Hg<sub>2</sub>ZnS<sub>3</sub> (No. 9), temperature: 300
functional: r2SCAN+rVV10
highest principal lattice thermal conductivity (LTC) at 300 K from an r2SCAN phonon BTE calculation: 0.68 W/mK
κ<sub>L</sub> (avg., isotopically pure, 300 K, r2SCAN-BTE): 0.51 W/mK
four-phonon scattering fraction for heat-carrying modes at 300 K from the Boltzmann transport equation with r2SCAN: 35.7 %
r2SCAN BTE mean free path Λ<sub>50</sub> at 50% thermal conductivity accumulation at 300 K: 5.1 nm
lattice thermal conductivity κ<sub>a</sub> at 300 K from r2SCAN BTE calculations: 0.45 W/mK
κ<sub>ph</sub>(300 K) parallel to b from the Peierls–Boltzmann equation at the r²SCAN level: 0.39 W/mK

Ag<sub>3</sub>Ga<sub>3</sub>SiSe<sub>8</sub> (No. 81)
functional: DFT-r2SCAN
highest principal lattice thermal conductivity (LTC) at 300 K from an r2SCAN phonon BTE calculation: 0.87 W/mK

AuAsO4 (C2/c)
functional: DFT-r2SCAN
highest principal lattice thermal conductivity (LTC) at 300 K from an r2SCAN phonon BTE calculation: 12.06 W/mK

Li2PdO3 (C2/m)
functional: DFT-r2SCAN
highest principal lattice thermal conductivity (LTC) at 300 K from an r2SCAN phonon BTE calculation: 7.51 W/mK

Mg2CdSe3 (Cmc21), temperature: 300
functional: r2SCAN+rVV10
highest principal lattice thermal conductivity (LTC) at 300 K from an r2SCAN phonon BTE calculation: 6.24 W/mK
κ<sub>L</sub> (avg., isotopically pure, 300 K, r2SCAN-BTE): 5.59 W/mK
4ph share of heat-carrying phonon scattering at T = 300 K in vdW-corrected r2SCAN: 16.8 %
r2SCAN BTE mean free path Λ<sub>50</sub> at 50% thermal conductivity accumulation at 300 K: 103.1 nm
lattice thermal conductivity κ<sub>a</sub> at 300 K from r2SCAN BTE calculations: 4.89 W/mK
κ<sub>ph</sub>(300 K) parallel to b from the Peierls–Boltzmann equation at the r²SCAN level: 5.12 W/mK

WSe<sub>2</sub> (No. 160)
functional: r2SCAN+rVV10
highest principal lattice thermal conductivity (LTC) at 300 K from an r2SCAN phonon BTE calculation: 55.95 W/mK

Ba<sub>2</sub>Zn<sub>2</sub>Sb<sub>2</sub>O (No. 194)
functional: DFT-r2SCAN
highest principal lattice thermal conductivity (LTC) at 300 K from an r2SCAN phonon BTE calculation: 3.19 W/mK

Ca<sub>2</sub>La<sub>2</sub>MgTi<sub>3</sub>O<sub>12</sub> (No. 1)
functional: DFT-r2SCAN
highest principal lattice thermal conductivity (LTC) at 300 K from an r2SCAN phonon BTE calculation: 2.72 W/mK

Cd<sub>4</sub>TeSe<sub>3</sub> (No. 160)
functional: r2SCAN+rVV10
highest principal lattice thermal conductivity (LTC) at 300 K from an r2SCAN phonon BTE calculation: 3.69 W/mK

3R-AgScO<sub>2</sub>
functional: DFT-r2SCAN
highest principal lattice thermal conductivity (LTC) at 300 K from an r2SCAN phonon BTE calculation: 29.36 W/mK

tetragonal scheelite BiVO4 (I41/a)
functional: DFT-r2SCAN
highest principal lattice thermal conductivity (LTC) at 300 K from an r2SCAN phonon BTE calculation: 1.77 W/mK

Ag2MgGeTe4 (I-4), temperature: 300
functional: DFT-r2SCAN
highest principal lattice thermal conductivity (LTC) at 300 K from an r2SCAN phonon BTE calculation: 1.11 W/mK
κ<sub>L</sub> (avg., isotopically pure, 300 K, r2SCAN-BTE): 1.06 W/mK
four-phonon scattering fraction for heat-carrying modes at 300 K from the Boltzmann transport equation with r2SCAN: 24.4 %
r2SCAN BTE mean free path Λ<sub>50</sub> at 50% thermal conductivity accumulation at 300 K: 55.4 nm
lattice thermal conductivity κ<sub>a</sub> at 300 K from r2SCAN BTE calculations: 1.03 W/mK
κ<sub>ph</sub>(300 K) parallel to b from the Peierls–Boltzmann equation at the r²SCAN level: 1.03 W/mK

MgBe<sub>2</sub>S<sub>3</sub> (No. 9)
functional: DFT-r2SCAN
highest principal lattice thermal conductivity (LTC) at 300 K from an r2SCAN phonon BTE calculation: 22.50 W/mK
lattice thermal conductivity enhancement on isotopic purification at 300 K (r2SCAN): 2.54 %

Mg3MoN4 (Pmn21)
functional: DFT-r2SCAN
highest principal lattice thermal conductivity (LTC) at 300 K from an r2SCAN phonon BTE calculation: 43.17 W/mK

wurtzite MgSe (No. 186)
functional: r2SCAN+rVV10
highest principal lattice thermal conductivity (LTC) at 300 K from an r2SCAN phonon BTE calculation: 25.99 W/mK

CaGe<sub>4</sub>O<sub>9</sub> (No. 5)
functional: DFT-r2SCAN
highest principal lattice thermal conductivity (LTC) at 300 K from an r2SCAN phonon BTE calculation: 7.68 W/mK

wurtzite-derived ZnSiN<sub>2</sub>
functional: DFT-r2SCAN
highest principal lattice thermal conductivity (LTC) at 300 K from an r2SCAN phonon BTE calculation: 59.99 W/mK

orthorhombic perovskite SmScO<sub>3</sub>
functional: DFT-r2SCAN
highest principal lattice thermal conductivity (LTC) at 300 K from an r2SCAN phonon BTE calculation: 4.93 W/mK

SrO<sub>3</sub> (No. 41)
functional: DFT-r2SCAN
highest principal lattice thermal conductivity (LTC) at 300 K from an r2SCAN phonon BTE calculation: 2.64 W/mK

Cd<sub>2</sub>Sn<sub>2</sub>As<sub>3</sub>P (No. 5)
functional: r2SCAN+rVV10
highest principal lattice thermal conductivity (LTC) at 300 K from an r2SCAN phonon BTE calculation: 8.62 W/mK
gain in phonon thermal conductivity at 300 K on removing isotope scattering (r2SCAN with a dispersion correction): 1.5 %

zinc-blende CdSe (No. 216), temperature: 300, grain: 20
functional: DFT-r2SCAN
highest principal lattice thermal conductivity (LTC) at 300 K from an r2SCAN phonon BTE calculation: 8.21 W/mK
κ<sub>L</sub> (avg., isotopically pure, 300 K, r2SCAN-BTE): 8.44 W/mK
four-phonon scattering fraction for heat-carrying modes at 300 K from the Boltzmann transport equation with r2SCAN: 37.2 %
r2SCAN BTE mean free path Λ<sub>50</sub> at 50% thermal conductivity accumulation at 300 K: 191.4 nm
lattice thermal conductivity κ<sub>a</sub> at 300 K from r2SCAN BTE calculations: 8.21 W/mK
κ<sub>ph</sub>(300 K) parallel to b from the Peierls–Boltzmann equation at the r²SCAN level: 8.21 W/mK
experimental value: CdSe (hexagonal, point group 6mm, P63mc): thermal conductivity = 6.2 W/(m K) (single crystal, in the basal plane, 293 K)

InGaS<sub>3</sub> (No. 36)
functional: r2SCAN+rVV10
highest principal lattice thermal conductivity (LTC) at 300 K from an r2SCAN phonon BTE calculation: 8.21 W/mK

InS (P63/mmc)
functional: r2SCAN+rVV10
highest principal lattice thermal conductivity (LTC) at 300 K from an r2SCAN phonon BTE calculation: 15.64 W/mK

Cd<sub>2</sub>GeO<sub>4</sub> (No. 62)
functional: DFT-r2SCAN
highest principal lattice thermal conductivity (LTC) at 300 K from an r2SCAN phonon BTE calculation: 2.27 W/mK

Gd<sub>2</sub>Ni<sub>2</sub>Cl (No. 194), temperature: 300
functional: r2SCAN+rVV10
remark: without scattering by electrons or spins; metallic, and in good metals electrons carry most of the heat; the lattice part leaves out scattering by electrons, so may be too high
highest principal lattice thermal conductivity (LTC) at 300 K from an r2SCAN phonon BTE calculation: 2.14 W/mK
κ<sub>L</sub> (avg., isotopically pure, 300 K, r2SCAN-BTE): 1.64 W/mK
lattice thermal conductivity κ<sub>a</sub> at 300 K from r2SCAN BTE calculations: 2.14 W/mK
κ<sub>ph</sub>(300 K) parallel to b from the Peierls–Boltzmann equation at the r²SCAN level: 2.14 W/mK
κ<sub>L</sub>,c(300 K) from DFT (r2SCAN) + phonon BTE: 0.59 W/mK

Zn<sub>2</sub>SiTe<sub>4</sub> (No. 82), temperature: 300
functional: r2SCAN+rVV10
highest principal lattice thermal conductivity (LTC) at 300 K from an r2SCAN phonon BTE calculation: 6.08 W/mK
κ<sub>L</sub> (avg., isotopically pure, 300 K, r2SCAN-BTE): 5.61 W/mK
four-phonon scattering fraction for heat-carrying modes at 300 K from the Boltzmann transport equation with r2SCAN: 8.2 %
r2SCAN BTE mean free path Λ<sub>50</sub> at 50% thermal conductivity accumulation at 300 K: 70.5 nm
lattice thermal conductivity κ<sub>a</sub> at 300 K from r2SCAN BTE calculations: 6.08 W/mK
κ<sub>ph</sub>(300 K) parallel to b from the Peierls–Boltzmann equation at the r²SCAN level: 6.08 W/mK

Ba3Ta2O8 (I41/a)
functional: DFT-r2SCAN
highest principal lattice thermal conductivity (LTC) at 300 K from an r2SCAN phonon BTE calculation: 1.47 W/mK

Sr<sub>3</sub>AsP (No. 14)
functional: DFT-r2SCAN
highest principal lattice thermal conductivity (LTC) at 300 K from an r2SCAN phonon BTE calculation: 1.54 W/mK

AgCuZnGeTe4 (I-4), temperature: 300, grain: 20
functional: DFT-r2SCAN
highest principal lattice thermal conductivity (LTC) at 300 K from an r2SCAN phonon BTE calculation: 3.71 W/mK
κ<sub>L</sub> (avg., isotopically pure, 300 K, r2SCAN-BTE): 3.67 W/mK
four-phonon scattering fraction for heat-carrying modes at 300 K from the Boltzmann transport equation with r2SCAN: 19.6 %
r2SCAN BTE mean free path Λ<sub>50</sub> at 50% thermal conductivity accumulation at 300 K: 97.4 nm
lattice thermal conductivity κ<sub>a</sub> at 300 K from r2SCAN BTE calculations: 3.71 W/mK
κ<sub>ph</sub>(300 K) parallel to b from the Peierls–Boltzmann equation at the r²SCAN level: 3.71 W/mK

BaZnPF (No. 129)
functional: DFT-r2SCAN
highest principal lattice thermal conductivity (LTC) at 300 K from an r2SCAN phonon BTE calculation: 5.33 W/mK

antifluorite Mg<sub>2</sub>Ge (No. 225)
functional: DFT-r2SCAN
highest principal lattice thermal conductivity (LTC) at 300 K from an r2SCAN phonon BTE calculation: 10.12 W/mK

Sc<sub>6</sub>MoO<sub>12</sub> (No. 148)
functional: DFT-r2SCAN
highest principal lattice thermal conductivity (LTC) at 300 K from an r2SCAN phonon BTE calculation: 6.18 W/mK